compound & case & functional & remark & result \\
\hline
amorphous indium-zinc oxide (5:1 In:Zn) & O atom (bonded to 4 In; 2.46 Å from the defect) at interstitial H (charge -1; as H on metal; nearest metals In at 1.8 Å, In at 2.3 Å, In at 2.5 Å, In at 3.1 Å and In at 3.1 Å) & LAK on r²SCAN geometries & such values missed their lab check; a learned potential made the glass; usually not the lowest form at this charge; includes a lasting rearrangement of the glass & electric quadrupole coupling constant C_Q of the O-17 nucleus 3.83 MHz \\
amorphous gallium-zinc oxide (2:1 Ga:Zn) & O atom (bonded to 2 Ga and 1 Zn; 2.93 Å from the defect) at interstitial H (charge -1; as H on metal; nearest metals Ga at 1.5 Å, Ga at 3.3 Å, Zn at 3.3 Å, Ga at 3.3 Å and Ga at 3.4 Å) & LAK on r²SCAN geometries & such values missed their lab check; a learned potential made the glass; usually not the lowest form at this charge; includes a lasting rearrangement of the glass & electric quadrupole coupling constant C_Q of the O-17 nucleus 5.82 MHz \\
amorphous gallium-zinc oxide (1:1 Ga:Zn) & O atom (bonded to 1 Ga and 3 Zn; 2.86 Å from the defect) at an O vacancy holding one H (charge +1; as H on metal; the missing O was bonded to 1 Ga and 2 Zn; nearest metals Zn at 2.0 Å, Ga at 2.1 Å, Zn at 2.3 Å, Ga at 2.9 Å and Ga at 3.2 Å) & LAK on r²SCAN geometries & such values missed their lab check; a learned potential made the glass & electric quadrupole coupling constant C_Q of the O-17 nucleus 3.50 MHz \\
amorphous Ga2O3 & O atom (bonded to 3 Ga; 3.76 Å from the defect) (the higher in coupling of 2 such) at interstitial H (charge -1; as a hydroxyl; nearest metals Ga at 2.3 Å, Ga at 2.3 Å, Ga at 2.4 Å, Ga at 2.5 Å and Ga at 2.9 Å) & HSE06 on r²SCAN geometries & such values missed their lab check; a learned potential made the glass; metals trap two of the electrons; includes a lasting rearrangement of the glass & electric quadrupole coupling constant C_Q of the O-17 nucleus 6.08 MHz \\
amorphous indium-gallium oxide (3:1 In:Ga) & O atom (bonded to 3 In and 1 Ga; 2.64 Å from the defect) at two interstitial H from a split H2 (charge 0; as one H on metal and a hydroxyl; the metals nearest to either H are In at 1.9 Å, In at 2.4 Å, Ga at 2.4 Å, In at 2.5 Å and In at 2.9 Å) & r2SCAN meta-GGA & such values missed their lab check; a learned potential made the glass & electric quadrupole coupling constant C_Q of the O-17 nucleus -2.72 MHz; electric field gradient asymmetry parameter 0.74 \\
amorphous 3:1:1 indium-gallium-zinc oxide & O atom (neighbours Ga at 1.91 Å (which has 4 O), Zn at 2.05 Å (4 O), In at 2.27 Å (5 O), In at 2.32 Å (5 O); 2.73 Å from the defect) at an O vacancy (charge 0; the missing O was bonded to 3 In; nearest metals In at 1.7 Å, In at 1.9 Å, In at 2.0 Å, In at 3.6 Å and Zn at 3.7 Å) & HSE06 on r²SCAN geometries & such values missed their lab check; a learned potential made the glass & electric quadrupole coupling constant C_Q of the O-17 nucleus 3.84 MHz; electric field gradient asymmetry parameter 0.48 \\
amorphous In-Ga-Zn oxide (In:Ga:Zn = 5:1:6) & O atom (bonded to 2 In and 2 Zn at 1.92 to 2.40 Å), defect-free, quenched sample 7 & HSE06 on r²SCAN geometries & such values missed their lab check; a learned potential made the glass & electric quadrupole coupling constant C_Q of the O-17 nucleus 4.90 MHz \\
amorphous indium-zinc oxide (1:2 In:Zn) & O atom (bonded to 2 In and 2 Zn; to 2 In and 3 Zn without the defect; 2.59 Å from the defect) at an O vacancy (charge +2; the missing O was bonded to 1 In and 3 Zn; nearest metals Zn at 2.1 Å, Zn at 2.3 Å, In at 2.6 Å, Zn at 2.9 Å and Zn at 2.9 Å) & HSE06 on r²SCAN geometries & such values missed their lab check; a learned potential made the glass & electric quadrupole coupling constant C_Q of the O-17 nucleus -3.20 MHz \\
amorphous indium-gallium oxide (2:1 In:Ga) & O atom (bonded to 3 In and 1 Ga; 3.24 Å from the defect) at an O vacancy (charge 0; the missing O was bonded to 2 In and 2 Ga; nearest metals In at 1.7 Å, Ga at 1.7 Å, In at 2.1 Å, Ga at 2.9 Å and Ga at 3.6 Å) & r2SCAN meta-GGA & such values missed their lab check; a learned potential made the glass; includes a lasting rearrangement of the glass & electric quadrupole coupling constant C_Q of the O-17 nucleus -2.59 MHz; electric field gradient asymmetry parameter 0.46 \\
amorphous gallium-zinc oxide (1:2 Ga:Zn) & O atom (bonded to 1 Ga and 3 Zn at 1.87 to 2.18 Å) (the lower in coupling of 2 such), defect-free, quenched sample 4 & r2SCAN meta-GGA & such values missed their lab check; a learned potential made the glass & electric quadrupole coupling constant C_Q of the O-17 nucleus -2.46 MHz; electric field gradient asymmetry parameter 0.77 \\
amorphous In-Zn oxide (In:Zn = 2:1) & O atom (bonded to 3 In and 1 Zn at 2.03 to 2.20 Å), defect-free, quenched sample 8 & HSE06 on r²SCAN geometries & such values missed their lab check; a learned potential made the glass & electric quadrupole coupling constant C_Q of the O-17 nucleus -2.72 MHz \\
amorphous 2:3:1 indium-gallium-zinc oxide & O atom (bonded to 2 In and 2 Ga; 3.30 Å from the defect) at interstitial H (charge -1; as a hydroxyl; nearest metals Zn at 2.4 Å, In at 2.5 Å, In at 2.5 Å, Ga at 2.7 Å and Ga at 2.7 Å) & HSE06 on r²SCAN geometries & such values missed their lab check; a learned potential made the glass; metals trap two of the electrons, and in HSE06 such forms are almost never as stable as charge +1 & electric quadrupole coupling constant C_Q of the O-17 nucleus 2.49 MHz \\